compound  symmetry  case  theory  remark  result
monoclinic HfO2  P21/c  Mg on Hf's site next to Sr on Hf's site  HSE  Mg_Hf–Sr_Hf(-4) may not be converged; shallow levels aren't counted  lowest stable charge state q_min -4 e
c-diindium trioxide  -  carbon-tungsten pair (C_O–W_In)  r²SCAN  C_O–W_In(+5) has rearranged away from the named sites; the host may rearrange around C_O–W_In(+5); C_O–W_In(+5) may not be converged; a level of C_O–W_In may be missing  metastable trap level Et − Ev (5+/4+) 0.43 eV
monoclinic Mn3Zn3O8(20-1)  C2/m, No. 12  top layer half a layer of Zn, then Zn and O  r²SCAN  -  surface relaxation Δz of the outer Zn atoms (relative to the slab center, outward positive) -0.13 angstrom
cotunnite-type barium chlorobromide(101)  -  top layer Br, then Ba, from the bulk band edges  r2SCAN+rVV10  -  conduction band minimum below the vacuum level 2.5 eV
Sr3Sn2O7  Cmcm  (111) surface, ending in O over Sr, from the bulk band edges  HSE  -  conduction band minimum below the vacuum level 1.8 eV
chalcopyrite SnBeAs2(001)  -  top layer half a layer of As, then BeSn  r²SCAN  -  surface energy 0.9 J m⁻²
AgMg2AlSe4  I-42m  -  r2SCAN+rVV10  -  minimum aluminum–selenium bond distance d_min 2.39 angstrom; minimum magnesium–selenium bond distance d_min 2.56 angstrom; minimum silver–selenium bond distance d_min 2.66 angstrom
orthorhombic Pd5CaP2(011)  Immm, No. 71  top layer Pd, then P  r²SCAN  -  work function φ 4.5 eV